{"formula": "Bi2InSe4Cl", "sg": "C2/m", "xc": "PBEsol", "transverse speed of sound in a polycrystal [km/s]": 1.726, "elastic Debye temperature [K]": 194.7}
{"formula": "GaAl4Sb2As3", "sg": "I-4m2", "xc": "PBEsol", "transverse speed of sound in a polycrystal [km/s]": 2.860, "elastic Debye temperature [K]": 323.1}
{"formula": "Ti4WMn5", "sg": "P4/mmm", "xc": "r2SCAN", "remark": "doubtful", "transverse speed of sound in a polycrystal [km/s]": 3.272, "elastic Debye temperature [K]": 456.5}
{"formula": "ordered Mg0.8Zn0.2S", "sg": "R-3m", "xc": "PBEsol", "transverse speed of sound in a polycrystal [km/s]": 4.056, "elastic Debye temperature [K]": 520.3}